We ran transition-state theory on HSE06-D3(BJ)//r2SCAN+rVV10 on H2O adsorbed on a full inhibitor layer of 2,2,6,6-tetramethyl-3,5-heptanedione (enol) (bound by Hthd + OH* → C11H19O2* + H2O; 1.7 per nm²) on amorphous HfO2 with 6.7 OH/nm² (1.19 nm² supercell, gas pressure 10 Pa) (remark: r2SCAN+rVV10 missed its lab check on layers' densities and losses; one patch of a glass that a learned potential made) and found that its base-10 logarithm of the equilibrium fractional coverage of the intact adsorbate at 250 °C, without reactions is -3.3.